Relaxed structures from a DFT study of SiMe3(NHSiMe3) adsorbed on fluorinated rutile SnO2(110), with 4.7 terminal F and 4.7 bridging F per nm²

They can include metastable forms and reference structures, such as a clean host or a free molecule. Learned potentials proposed many of the starting structures, and made any amorphous part.

A slab (C6F24H19NO84Si2Sn48), relaxed in r2SCAN+rVV10 with the first 78 atoms held:
184
Lattice="11.7086 0 0 4.0184 10.9974 0 0 0 38" pbc="T T F"
F 2.622 1.834 5.001
F 5.241 3.667 5.001
F 7.865 5.499 5.001
F 10.487 7.33 5.001
F 13.108 9.16 5.001
F 4.019 10.996 5
F 7.162 0.92 5.77
F 9.783 2.751 5.77
F 12.404 4.586 5.769
F 3.317 6.419 5.77
F 5.939 8.251 5.77
F 8.559 10.085 5.769
Sn 11.705 0.003 6.897
Sn 2.618 1.837 6.897
Sn 5.239 3.67 6.898
Sn 7.86 5.502 6.898
Sn 10.481 7.336 6.897
Sn 13.102 9.168 6.897
O 9.626 0.186 7.003
O 4.697 1.655 7.011
O 12.247 2.019 7.004
O 7.318 3.487 7.01
O 3.159 3.853 7.006
O 9.939 5.321 7.011
O 5.781 5.686 7.006
O 12.559 7.154 7.012
O 8.402 7.519 7.005
O 3.473 8.987 7.01
O 11.023 9.352 7.005
O 6.094 10.82 7.011
Sn 5.851 0.004 7.1
Sn 8.472 1.837 7.101
Sn 11.093 3.67 7.098
Sn 13.714 5.503 7.1
Sn 4.627 7.336 7.1
Sn 7.248 9.169 7.099
O 7.161 0.921 8.353
O 9.782 2.755 8.352
O 12.402 4.587 8.352
O 3.316 6.42 8.352
O 5.937 8.254 8.352
O 8.558 10.087 8.352
O 11.704 0.006 8.982
O 2.617 1.838 8.983
O 5.239 3.671 8.984
O 7.86 5.503 8.984
O 10.481 7.336 8.983
O 13.102 9.17 8.983
Sn 1.308 0.92 10.277
Sn 3.929 2.753 10.277
Sn 6.55 4.586 10.278
Sn 9.171 6.419 10.278
Sn 11.792 8.252 10.277
Sn 14.413 10.085 10.277
O 9.217 0.771 10.363
Sn 7.162 0.921 10.416
O 5.106 1.071 10.364
O 11.839 2.604 10.364
Sn 9.783 2.753 10.415
O 7.727 2.903 10.363
O 2.751 4.437 10.364
Sn 12.404 4.586 10.414
O 10.348 4.736 10.364
O 5.373 6.27 10.362
Sn 3.317 6.42 10.415
O 12.969 6.569 10.362
O 7.994 8.103 10.363
Sn 5.938 8.252 10.415
O 3.882 8.402 10.363
O 10.614 9.936 10.362
Sn 8.559 10.085 10.415
O 6.503 10.235 10.362
O 11.706 0.004 11.594
O 2.618 1.837 11.595
O 5.239 3.671 11.595
O 7.86 5.504 11.595
O 10.482 7.336 11.595
O 13.102 9.169 11.594
O 7.162 0.923 12.459
O 9.782 2.755 12.46
O 12.403 4.588 12.46
O 3.315 6.42 12.46
O 5.936 8.252 12.458
O 8.558 10.086 12.457
Sn 11.704 0.005 13.629
Sn 2.617 1.838 13.63
Sn 5.237 3.671 13.63
Sn 7.858 5.503 13.626
Sn 10.483 7.338 13.628
Sn 13.102 9.169 13.632
O 9.648 0.154 13.698
O 4.673 1.688 13.7
O 12.27 1.987 13.699
O 7.293 3.52 13.699
O 3.182 3.82 13.698
O 9.915 5.355 13.704
O 5.802 5.652 13.695
O 12.539 7.188 13.698
O 8.426 7.485 13.699
O 3.449 9.02 13.701
O 11.047 9.32 13.694
O 6.07 10.852 13.699
Sn 5.852 0.006 13.768
Sn 8.472 1.838 13.775
Sn 11.093 3.671 13.774
Sn 13.714 5.503 13.776
Sn 4.624 7.335 13.772
Sn 7.247 9.168 13.767
O 7.16 0.918 15.08
O 9.783 2.751 15.078
O 12.405 4.587 15.081
O 3.319 6.418 15.083
O 5.937 8.251 15.072
O 8.56 10.085 15.068
O 11.7 0.008 15.703
O 2.615 1.841 15.704
O 5.233 3.674 15.706
O 7.85 5.501 15.695
O 10.488 7.346 15.698
O 13.098 9.171 15.708
Sn 1.303 0.925 16.948
Sn 9.171 6.419 16.921
Sn 3.924 2.755 16.952
Sn 6.546 4.586 16.95
Sn 11.793 8.254 16.963
Sn 14.412 10.087 16.951
O 9.235 0.739 17.077
O 5.076 1.1 17.073
O 11.86 2.574 17.077
O 7.699 2.936 17.069
O 2.771 4.406 17.082
O 10.322 4.767 17.055
O 5.4 6.243 17.086
O 12.947 6.605 17.074
O 8.015 8.071 17.054
Sn 5.938 8.257 17.147
O 3.866 8.437 17.077
O 10.63 9.902 17.09
Sn 8.552 10.086 17.137
O 6.476 10.27 17.054
Sn 7.158 0.924 17.16
Sn 9.78 2.754 17.157
Sn 12.4 4.59 17.162
Sn 3.316 6.421 17.165
F 11.708 0.005 18.291
F 2.617 1.831 18.293
F 5.237 3.666 18.293
F 7.875 5.504 18.274
F 10.466 7.316 18.28
F 13.111 9.173 18.297
F 7.128 0.923 19.07
F 9.765 2.759 19.065
F 12.37 4.613 19.069
F 3.334 6.434 19.072
F 6 8.288 19.066
F 8.504 10.054 19.055
H 10.697 9.46 19.847
H 6.222 6.183 20.017
H 9.697 5.334 20.11
H 11.414 8.007 20.62
H 7.696 8.294 20.706
H 6.445 4.584 20.757
C 11.023 9.013 20.785
C 6.428 5.66 20.951
H 4.406 0.034 21.196
C 9.513 5.211 21.177
H 11.811 9.639 21.21
H 9.352 4.145 21.361
N 8.321 7.885 21.401
H 5.581 5.859 21.611
H 10.419 5.515 21.706
Si 8.023 6.194 21.753
Si 9.564 8.976 21.973
C 8.84 10.685 22.142
H 5.603 0.389 22.442
H 8.053 10.702 22.899
C 7.844 5.916 23.602
H 10.663 7.382 23.555
C 10.206 8.371 23.62
H 7.469 4.899 23.744
H 7.117 6.606 24.034
H 10.981 9.063 23.96
H 8.783 6.009 24.145
H 9.425 8.342 24.381

A slab (C6F24H19NO84Si2Sn48), relaxed in r2SCAN+rVV10 with the first 78 atoms held:
184
Lattice="11.7086 0 0 4.0184 10.9974 0 0 0 38" pbc="T T F"
F 2.622 1.834 5.001
F 5.241 3.667 5.001
F 7.865 5.499 5.001
F 10.487 7.33 5.001
F 13.108 9.16 5.001
F 4.019 10.996 5
F 7.162 0.92 5.77
F 9.783 2.751 5.77
F 12.404 4.586 5.769
F 3.317 6.419 5.77
F 5.939 8.251 5.77
F 8.559 10.085 5.769
Sn 11.705 0.003 6.897
Sn 2.618 1.837 6.897
Sn 5.239 3.67 6.898
Sn 7.86 5.502 6.898
Sn 10.481 7.336 6.897
Sn 13.102 9.168 6.897
O 9.626 0.186 7.003
O 4.697 1.655 7.011
O 12.247 2.019 7.004
O 7.318 3.487 7.01
O 3.159 3.853 7.006
O 9.939 5.321 7.011
O 5.781 5.686 7.006
O 12.559 7.154 7.012
O 8.402 7.519 7.005
O 3.473 8.987 7.01
O 11.023 9.352 7.005
O 6.094 10.82 7.011
Sn 5.851 0.004 7.1
Sn 8.472 1.837 7.101
Sn 11.093 3.67 7.098
Sn 13.714 5.503 7.1
Sn 4.627 7.336 7.1
Sn 7.248 9.169 7.099
O 7.161 0.921 8.353
O 9.782 2.755 8.352
O 12.402 4.587 8.352
O 3.316 6.42 8.352
O 5.937 8.254 8.352
O 8.558 10.087 8.352
O 11.704 0.006 8.982
O 2.617 1.838 8.983
O 5.239 3.671 8.984
O 7.86 5.503 8.984
O 10.481 7.336 8.983
O 13.102 9.17 8.983
Sn 1.308 0.92 10.277
Sn 3.929 2.753 10.277
Sn 6.55 4.586 10.278
Sn 9.171 6.419 10.278
Sn 11.792 8.252 10.277
Sn 14.413 10.085 10.277
O 9.217 0.771 10.363
Sn 7.162 0.921 10.416
O 5.106 1.071 10.364
O 11.839 2.604 10.364
Sn 9.783 2.753 10.415
O 7.727 2.903 10.363
O 2.751 4.437 10.364
Sn 12.404 4.586 10.414
O 10.348 4.736 10.364
O 5.373 6.27 10.362
Sn 3.317 6.42 10.415
O 12.969 6.569 10.362
O 7.994 8.103 10.363
Sn 5.938 8.252 10.415
O 3.882 8.402 10.363
O 10.614 9.936 10.362
Sn 8.559 10.085 10.415
O 6.503 10.235 10.362
O 11.706 0.004 11.594
O 2.618 1.837 11.595
O 5.239 3.671 11.595
O 7.86 5.504 11.595
O 10.482 7.336 11.595
O 13.102 9.169 11.594
O 7.161 0.921 12.46
O 9.78 2.753 12.458
O 12.403 4.587 12.457
O 3.318 6.422 12.457
O 5.938 8.254 12.459
O 8.558 10.086 12.46
Sn 11.705 0.004 13.628
Sn 2.618 1.838 13.63
Sn 5.239 3.67 13.63
Sn 7.86 5.504 13.628
Sn 10.482 7.337 13.63
Sn 13.102 9.169 13.63
O 9.649 0.153 13.697
O 4.674 1.688 13.699
O 12.27 1.987 13.697
O 7.295 3.521 13.699
O 3.183 3.82 13.694
O 9.916 5.354 13.699
O 5.804 5.653 13.697
O 12.538 7.186 13.696
O 8.426 7.486 13.699
O 3.449 9.019 13.699
O 11.047 9.319 13.697
O 6.07 10.853 13.7
Sn 5.851 0.005 13.775
Sn 8.471 1.837 13.775
Sn 11.092 3.669 13.768
Sn 13.716 5.504 13.765
Sn 4.628 7.337 13.773
Sn 7.248 9.169 13.775
O 7.162 0.919 15.08
O 9.785 2.753 15.076
O 12.406 4.587 15.07
O 3.315 6.417 15.075
O 5.937 8.251 15.078
O 8.56 10.085 15.079
O 11.701 0.005 15.7
O 2.617 1.844 15.702
O 5.236 3.674 15.702
O 7.858 5.505 15.699
O 10.486 7.338 15.703
O 13.099 9.168 15.704
Sn 1.306 0.918 16.942
Sn 6.551 4.588 16.946
Sn 9.168 6.423 16.941
Sn 14.411 10.087 16.947
Sn 3.931 2.753 16.952
Sn 11.79 8.256 16.957
O 9.242 0.743 17.074
O 5.083 1.104 17.067
O 11.863 2.573 17.074
O 7.709 2.937 17.066
O 2.772 4.404 17.083
Sn 12.401 4.588 17.138
O 10.325 4.771 17.063
O 5.393 6.238 17.072
O 12.945 6.603 17.081
O 8.014 8.073 17.07
O 3.855 8.432 17.069
O 10.636 9.905 17.077
O 6.478 10.266 17.061
Sn 7.162 0.923 17.161
Sn 9.782 2.755 17.157
Sn 3.318 6.421 17.151
Sn 5.936 8.254 17.16
Sn 8.556 10.087 17.16
F 11.705 0 18.286
F 2.615 1.823 18.284
F 5.256 3.67 18.286
F 7.863 5.505 18.287
F 10.469 7.333 18.289
F 13.106 9.177 18.293
F 7.161 0.932 19.068
F 9.811 2.782 19.069
F 12.396 4.586 19.059
F 3.3 6.405 19.068
F 5.923 8.254 19.067
F 8.542 10.103 19.067
H 3.17 3.968 19.872
H 12.828 7.107 20.013
H 12.132 2.154 20.091
H 3.903 2.474 20.544
H 1.442 0.911 20.846
C 3.45 3.441 20.785
H 11.231 7.189 20.793
C 12.301 7.352 20.936
C 0.852 1.811 21.036
H 12.459 8.407 21.17
H 4.19 4.047 21.308
H 11.785 4.506 21.311
H 3.615 6.434 21.539
H 11.726 1.533 21.683
Si 1.898 3.147 21.796
N 12.645 4.604 21.845
Si 12.982 6.258 22.288
C 3.103 6.509 22.501
H 3.288 7.511 22.897
H 3.555 5.798 23.195
H 3.036 1.814 23.529
C 2.4 2.703 23.547
H 11.012 6.457 23.796
C 12.085 6.625 23.898
H 2.962 3.509 24.021
H 1.523 2.488 24.159
H 12.245 7.669 24.179
H 12.459 5.988 24.701

A slab (C6F24H19NO84Si2Sn48), relaxed in r2SCAN+rVV10 with the first 78 atoms held:
184
Lattice="11.7086 0 0 4.0184 10.9974 0 0 0 38" pbc="T T F"
F 2.622 1.834 5.001
F 5.241 3.667 5.001
F 7.865 5.499 5.001
F 10.487 7.33 5.001
F 13.108 9.16 5.001
F 4.019 10.996 5
F 7.162 0.92 5.77
F 9.783 2.751 5.77
F 12.404 4.586 5.769
F 3.317 6.419 5.77
F 5.939 8.251 5.77
F 8.559 10.085 5.769
Sn 11.705 0.003 6.897
Sn 2.618 1.837 6.897
Sn 5.239 3.67 6.898
Sn 7.86 5.502 6.898
Sn 10.481 7.336 6.897
Sn 13.102 9.168 6.897
O 9.626 0.186 7.003
O 4.697 1.655 7.011
O 12.247 2.019 7.004
O 7.318 3.487 7.01
O 3.159 3.853 7.006
O 9.939 5.321 7.011
O 5.781 5.686 7.006
O 12.559 7.154 7.012
O 8.402 7.519 7.005
O 3.473 8.987 7.01
O 11.023 9.352 7.005
O 6.094 10.82 7.011
Sn 5.851 0.004 7.1
Sn 8.472 1.837 7.101
Sn 11.093 3.67 7.098
Sn 13.714 5.503 7.1
Sn 4.627 7.336 7.1
Sn 7.248 9.169 7.099
O 7.161 0.921 8.353
O 9.782 2.755 8.352
O 12.402 4.587 8.352
O 3.316 6.42 8.352
O 5.937 8.254 8.352
O 8.558 10.087 8.352
O 11.704 0.006 8.982
O 2.617 1.838 8.983
O 5.239 3.671 8.984
O 7.86 5.503 8.984
O 10.481 7.336 8.983
O 13.102 9.17 8.983
Sn 1.308 0.92 10.277
Sn 3.929 2.753 10.277
Sn 6.55 4.586 10.278
Sn 9.171 6.419 10.278
Sn 11.792 8.252 10.277
Sn 14.413 10.085 10.277
O 9.217 0.771 10.363
Sn 7.162 0.921 10.416
O 5.106 1.071 10.364
O 11.839 2.604 10.364
Sn 9.783 2.753 10.415
O 7.727 2.903 10.363
O 2.751 4.437 10.364
Sn 12.404 4.586 10.414
O 10.348 4.736 10.364
O 5.373 6.27 10.362
Sn 3.317 6.42 10.415
O 12.969 6.569 10.362
O 7.994 8.103 10.363
Sn 5.938 8.252 10.415
O 3.882 8.402 10.363
O 10.614 9.936 10.362
Sn 8.559 10.085 10.415
O 6.503 10.235 10.362
O 11.706 0.004 11.594
O 2.618 1.837 11.595
O 5.239 3.671 11.595
O 7.86 5.504 11.595
O 10.482 7.336 11.595
O 13.102 9.169 11.594
O 7.163 0.922 12.459
O 9.783 2.755 12.46
O 12.403 4.588 12.46
O 3.315 6.421 12.46
O 5.935 8.252 12.459
O 8.558 10.086 12.457
Sn 11.706 0.005 13.63
Sn 2.618 1.838 13.63
Sn 5.238 3.671 13.63
Sn 7.86 5.503 13.632
Sn 10.479 7.334 13.628
Sn 13.104 9.17 13.626
O 9.651 0.155 13.695
O 4.674 1.688 13.699
O 12.271 1.987 13.698
O 7.294 3.521 13.701
O 3.183 3.819 13.699
O 9.915 5.352 13.697
O 5.804 5.653 13.699
O 12.536 7.188 13.704
O 8.424 7.485 13.694
O 3.451 9.021 13.698
O 11.047 9.317 13.699
O 6.071 10.853 13.699
Sn 5.852 0.005 13.768
Sn 8.474 1.839 13.773
Sn 11.093 3.67 13.776
Sn 13.713 5.503 13.774
Sn 4.627 7.336 13.774
Sn 7.246 9.168 13.768
O 7.163 0.92 15.073
O 9.783 2.751 15.083
O 12.403 4.585 15.08
O 3.319 6.417 15.078
O 5.94 8.253 15.079
O 8.558 10.083 15.069
O 11.705 0.009 15.705
O 2.615 1.839 15.704
O 5.236 3.673 15.703
O 7.86 5.506 15.707
O 10.469 7.331 15.698
O 13.107 9.177 15.694
Sn 3.925 2.757 16.949
Sn 6.547 4.586 16.949
Sn 11.792 8.251 16.92
Sn 14.415 10.087 16.949
Sn 1.307 0.924 16.952
Sn 9.168 6.418 16.963
O 9.234 0.735 17.086
Sn 7.157 0.92 17.149
O 5.08 1.105 17.059
O 11.861 2.574 17.081
O 7.698 2.928 17.076
O 2.772 4.406 17.077
O 10.321 4.767 17.075
O 5.396 6.241 17.076
O 12.949 6.603 17.055
O 8.018 8.074 17.089
O 3.859 8.438 17.067
O 10.637 9.903 17.054
Sn 8.56 10.089 17.139
O 6.486 10.271 17.074
Sn 9.781 2.753 17.165
Sn 12.402 4.59 17.161
Sn 3.316 6.42 17.157
Sn 5.935 8.255 17.159
F 11.708 0.003 18.293
F 2.622 1.835 18.294
F 5.237 3.667 18.291
F 7.852 5.49 18.294
F 10.505 7.343 18.28
F 13.097 9.154 18.273
F 7.108 0.871 19.066
F 9.763 2.742 19.072
F 12.391 4.623 19.069
F 3.317 6.438 19.065
F 5.942 8.285 19.069
F 8.608 10.11 19.058
H 8.375 7.798 19.793
H 12.577 7.339 20.07
H 12.936 10.866 20.087
H 9.47 6.599 20.56
C 8.655 7.307 20.724
H 10.445 10.182 20.739
H 14.359 10.111 20.831
C 13.348 10.481 21.019
H 7.783 6.771 21.107
C 12.725 7.424 21.147
H 7.609 10.398 21.186
H 13.774 7.198 21.352
N 10.612 9.447 21.425
H 12.111 6.658 21.625
H 9.414 0.334 21.699
Si 12.302 9.139 21.778
Si 9.159 8.632 21.959
C 7.788 9.883 22.129
H 6.863 9.374 22.413
H 8.025 10.622 22.897
H 10.258 7.015 23.515
C 9.485 7.782 23.589
C 12.61 9.152 23.63
H 13.693 9.146 23.781
H 8.565 7.284 23.906
H 12.193 8.287 24.143
H 12.212 10.059 24.088
H 9.772 8.486 24.372

A slab (C6F24H19NO84Si2Sn48), relaxed in r2SCAN+rVV10 with the first 78 atoms held:
184
Lattice="11.7086 0 0 4.0184 10.9974 0 0 0 38" pbc="T T F"
F 2.622 1.834 5.001
F 5.241 3.667 5.001
F 7.865 5.499 5.001
F 10.487 7.33 5.001
F 13.108 9.16 5.001
F 4.019 10.996 5
F 7.162 0.92 5.77
F 9.783 2.751 5.77
F 12.404 4.586 5.769
F 3.317 6.419 5.77
F 5.939 8.251 5.77
F 8.559 10.085 5.769
Sn 11.705 0.003 6.897
Sn 2.618 1.837 6.897
Sn 5.239 3.67 6.898
Sn 7.86 5.502 6.898
Sn 10.481 7.336 6.897
Sn 13.102 9.168 6.897
O 9.626 0.186 7.003
O 4.697 1.655 7.011
O 12.247 2.019 7.004
O 7.318 3.487 7.01
O 3.159 3.853 7.006
O 9.939 5.321 7.011
O 5.781 5.686 7.006
O 12.559 7.154 7.012
O 8.402 7.519 7.005
O 3.473 8.987 7.01
O 11.023 9.352 7.005
O 6.094 10.82 7.011
Sn 5.851 0.004 7.1
Sn 8.472 1.837 7.101
Sn 11.093 3.67 7.098
Sn 13.714 5.503 7.1
Sn 4.627 7.336 7.1
Sn 7.248 9.169 7.099
O 7.161 0.921 8.353
O 9.782 2.755 8.352
O 12.402 4.587 8.352
O 3.316 6.42 8.352
O 5.937 8.254 8.352
O 8.558 10.087 8.352
O 11.704 0.006 8.982
O 2.617 1.838 8.983
O 5.239 3.671 8.984
O 7.86 5.503 8.984
O 10.481 7.336 8.983
O 13.102 9.17 8.983
Sn 1.308 0.92 10.277
Sn 3.929 2.753 10.277
Sn 6.55 4.586 10.278
Sn 9.171 6.419 10.278
Sn 11.792 8.252 10.277
Sn 14.413 10.085 10.277
O 9.217 0.771 10.363
Sn 7.162 0.921 10.416
O 5.106 1.071 10.364
O 11.839 2.604 10.364
Sn 9.783 2.753 10.415
O 7.727 2.903 10.363
O 2.751 4.437 10.364
Sn 12.404 4.586 10.414
O 10.348 4.736 10.364
O 5.373 6.27 10.362
Sn 3.317 6.42 10.415
O 12.969 6.569 10.362
O 7.994 8.103 10.363
Sn 5.938 8.252 10.415
O 3.882 8.402 10.363
O 10.614 9.936 10.362
Sn 8.559 10.085 10.415
O 6.503 10.235 10.362
O 11.706 0.004 11.594
O 2.618 1.837 11.595
O 5.239 3.671 11.595
O 7.86 5.504 11.595
O 10.482 7.336 11.595
O 13.102 9.169 11.594
O 7.163 0.922 12.458
O 9.784 2.755 12.46
O 12.403 4.588 12.46
O 3.315 6.421 12.46
O 5.935 8.252 12.459
O 8.558 10.086 12.457
Sn 11.706 0.006 13.63
Sn 2.618 1.838 13.63
Sn 5.239 3.671 13.63
Sn 7.86 5.504 13.632
Sn 10.479 7.335 13.628
Sn 13.104 9.17 13.625
O 9.651 0.155 13.695
O 4.674 1.688 13.7
O 12.271 1.987 13.698
O 7.295 3.522 13.702
O 3.183 3.82 13.699
O 9.915 5.353 13.697
O 5.805 5.653 13.699
O 12.536 7.188 13.704
O 8.424 7.486 13.694
O 3.452 9.021 13.698
O 11.047 9.318 13.699
O 6.071 10.853 13.699
Sn 5.852 0.005 13.767
Sn 8.474 1.839 13.772
Sn 11.093 3.671 13.776
Sn 13.714 5.503 13.774
Sn 4.627 7.336 13.774
Sn 7.246 9.168 13.767
O 7.163 0.921 15.073
O 9.784 2.751 15.083
O 12.404 4.585 15.08
O 3.319 6.418 15.078
O 5.941 8.253 15.079
O 8.559 10.083 15.069
O 11.705 0.011 15.705
O 2.615 1.841 15.704
O 5.237 3.675 15.703
O 7.86 5.507 15.708
O 10.469 7.332 15.698
O 13.108 9.178 15.694
Sn 3.926 2.758 16.948
Sn 6.548 4.587 16.95
Sn 11.793 8.252 16.92
Sn 14.415 10.088 16.949
Sn 1.308 0.925 16.952
Sn 9.169 6.419 16.963
O 9.234 0.735 17.086
Sn 7.157 0.922 17.148
O 5.08 1.106 17.056
O 11.861 2.575 17.082
O 7.699 2.93 17.076
O 2.772 4.407 17.076
O 10.322 4.768 17.075
O 5.397 6.242 17.076
O 12.95 6.604 17.055
O 8.019 8.076 17.089
O 3.86 8.438 17.068
O 10.638 9.904 17.054
Sn 8.561 10.091 17.138
O 6.486 10.272 17.074
Sn 9.782 2.754 17.165
Sn 12.402 4.591 17.161
Sn 3.317 6.421 17.157
Sn 5.936 8.256 17.159
F 0.001 0.004 18.293
F 2.623 1.835 18.294
F 5.238 3.668 18.291
F 7.853 5.493 18.296
F 10.507 7.344 18.279
F 13.098 9.155 18.273
F 7.103 0.876 19.065
F 9.763 2.741 19.072
F 12.39 4.627 19.068
F 3.319 6.437 19.065
F 5.946 8.285 19.07
F 8.609 10.116 19.056
H 8.393 7.816 19.81
H 12.977 10.912 20.039
H 12.604 7.375 20.09
H 9.512 6.637 20.574
C 8.694 7.341 20.742
H 10.478 10.227 20.716
H 14.4 10.193 20.82
C 13.38 10.552 20.985
H 7.834 6.802 21.147
C 12.782 7.491 21.159
H 7.643 10.439 21.186
H 13.841 7.29 21.338
N 10.652 9.499 21.408
H 9.423 0.422 21.647
H 12.197 6.726 21.674
Si 12.345 9.212 21.761
Si 9.205 8.682 21.957
C 7.829 9.928 22.131
H 6.909 9.417 22.423
H 8.069 10.671 22.894
H 10.33 7.089 23.52
C 9.551 7.85 23.593
C 12.658 9.26 23.612
H 13.741 9.266 23.759
H 8.638 7.346 23.921
H 12.25 8.401 24.142
H 12.253 10.172 24.055
H 9.837 8.563 24.367

A slab (C6F24H19NO84Si2Sn48), relaxed in r2SCAN+rVV10 with the first 78 atoms held:
184
Lattice="11.7086 0 0 4.0184 10.9974 0 0 0 38" pbc="T T F"
F 2.622 1.834 5.001
F 5.241 3.667 5.001
F 7.865 5.499 5.001
F 10.487 7.33 5.001
F 13.108 9.16 5.001
F 4.019 10.996 5
F 7.162 0.92 5.77
F 9.783 2.751 5.77
F 12.404 4.586 5.769
F 3.317 6.419 5.77
F 5.939 8.251 5.77
F 8.559 10.085 5.769
Sn 11.705 0.003 6.897
Sn 2.618 1.837 6.897
Sn 5.239 3.67 6.898
Sn 7.86 5.502 6.898
Sn 10.481 7.336 6.897
Sn 13.102 9.168 6.897
O 9.626 0.186 7.003
O 4.697 1.655 7.011
O 12.247 2.019 7.004
O 7.318 3.487 7.01
O 3.159 3.853 7.006
O 9.939 5.321 7.011
O 5.781 5.686 7.006
O 12.559 7.154 7.012
O 8.402 7.519 7.005
O 3.473 8.987 7.01
O 11.023 9.352 7.005
O 6.094 10.82 7.011
Sn 5.851 0.004 7.1
Sn 8.472 1.837 7.101
Sn 11.093 3.67 7.098
Sn 13.714 5.503 7.1
Sn 4.627 7.336 7.1
Sn 7.248 9.169 7.099
O 7.161 0.921 8.353
O 9.782 2.755 8.352
O 12.402 4.587 8.352
O 3.316 6.42 8.352
O 5.937 8.254 8.352
O 8.558 10.087 8.352
O 11.704 0.006 8.982
O 2.617 1.838 8.983
O 5.239 3.671 8.984
O 7.86 5.503 8.984
O 10.481 7.336 8.983
O 13.102 9.17 8.983
Sn 1.308 0.92 10.277
Sn 3.929 2.753 10.277
Sn 6.55 4.586 10.278
Sn 9.171 6.419 10.278
Sn 11.792 8.252 10.277
Sn 14.413 10.085 10.277
O 9.217 0.771 10.363
Sn 7.162 0.921 10.416
O 5.106 1.071 10.364
O 11.839 2.604 10.364
Sn 9.783 2.753 10.415
O 7.727 2.903 10.363
O 2.751 4.437 10.364
Sn 12.404 4.586 10.414
O 10.348 4.736 10.364
O 5.373 6.27 10.362
Sn 3.317 6.42 10.415
O 12.969 6.569 10.362
O 7.994 8.103 10.363
Sn 5.938 8.252 10.415
O 3.882 8.402 10.363
O 10.614 9.936 10.362
Sn 8.559 10.085 10.415
O 6.503 10.235 10.362
O 11.706 0.004 11.594
O 2.618 1.837 11.595
O 5.239 3.671 11.595
O 7.86 5.504 11.595
O 10.482 7.336 11.595
O 13.102 9.169 11.594
O 7.163 0.921 12.46
O 9.783 2.755 12.462
O 12.403 4.588 12.462
O 3.315 6.421 12.462
O 5.935 8.252 12.46
O 8.558 10.085 12.459
Sn 11.706 0.005 13.629
Sn 2.618 1.838 13.63
Sn 5.238 3.671 13.63
Sn 7.859 5.503 13.631
Sn 10.479 7.334 13.626
Sn 13.104 9.17 13.624
O 9.651 0.155 13.699
O 4.674 1.688 13.703
O 12.271 1.987 13.702
O 7.294 3.521 13.705
O 3.183 3.819 13.703
O 9.914 5.352 13.701
O 5.804 5.652 13.702
O 12.536 7.188 13.708
O 8.423 7.485 13.698
O 3.451 9.021 13.702
O 11.047 9.317 13.703
O 6.071 10.853 13.703
Sn 5.852 0.005 13.767
Sn 8.474 1.839 13.773
Sn 11.093 3.67 13.777
Sn 13.713 5.503 13.775
Sn 4.626 7.335 13.775
Sn 7.246 9.167 13.768
O 7.162 0.92 15.076
O 9.783 2.75 15.087
O 12.403 4.584 15.084
O 3.319 6.417 15.082
O 5.941 8.253 15.083
O 8.558 10.083 15.071
O 11.706 0.01 15.707
O 2.615 1.839 15.707
O 5.237 3.673 15.706
O 7.858 5.504 15.71
O 10.468 7.33 15.699
O 13.108 9.177 15.696
Sn 3.925 2.757 16.95
Sn 11.792 8.25 16.917
Sn 14.415 10.087 16.948
Sn 1.307 0.924 16.954
Sn 6.547 4.585 16.952
Sn 9.168 6.416 16.959
O 9.233 0.733 17.093
Sn 7.157 0.919 17.149
O 5.08 1.103 17.066
O 11.861 2.574 17.089
O 7.698 2.927 17.087
O 2.772 4.406 17.084
O 10.321 4.767 17.08
O 5.396 6.241 17.085
O 12.948 6.603 17.06
O 8.019 8.073 17.095
O 3.86 8.437 17.074
O 10.638 9.901 17.057
Sn 8.561 10.088 17.138
O 6.487 10.271 17.083
Sn 9.781 2.752 17.167
Sn 12.402 4.589 17.163
Sn 3.316 6.42 17.159
Sn 5.935 8.255 17.161
F 0 0.002 18.297
F 2.623 1.834 18.298
F 5.237 3.666 18.296
F 7.854 5.493 18.298
F 10.502 7.344 18.282
F 13.095 9.152 18.276
F 7.104 0.856 19.07
F 9.762 2.738 19.076
F 12.387 4.63 19.072
F 3.311 6.443 19.069
F 5.947 8.285 19.074
F 8.621 10.104 19.06
H 8.356 7.814 19.824
H 12.974 10.903 20.039
H 12.547 7.355 20.078
H 9.474 6.651 20.606
H 10.459 10.193 20.652
C 8.66 7.36 20.765
H 14.388 10.165 20.816
C 13.373 10.536 20.983
C 12.724 7.477 21.146
H 7.8 6.829 21.182
H 7.632 10.476 21.154
H 13.781 7.263 21.326
N 10.626 9.504 21.389
H 9.426 0.402 21.649
H 12.128 6.726 21.669
Si 12.327 9.205 21.755
Si 9.16 8.712 21.964
C 7.814 9.989 22.112
H 6.887 9.5 22.422
H 8.067 10.748 22.855
H 10.26 7.135 23.559
C 9.499 7.915 23.617
C 12.61 9.249 23.607
H 13.692 9.265 23.766
H 8.575 7.439 23.957
H 12.206 8.384 24.13
H 12.195 10.155 24.052
H 9.801 8.637 24.378
